DFT results

At the r2SCAN+rVV10 level, an antipolar Pbca ZrO2 (100) slab in vacuum (6 cation layers) (indexed on a 10.1 × 5.3 × 5.1 Å cell, with 1 × (3 O replaced by 2 N) on each face per 27 Å² cell) (remark: not checked against measurements) shows an in-plane surface stress τ in the direction of the 5.08 Å cell vector (positive in tension) of -5.46 N/m, a tension-positive surface stress at right angles to the cell's 5.08 Å side of -4.28 N/m and a magnitude of the surface shear stress along the 5.08 Å cell edge of 2.94 N/m.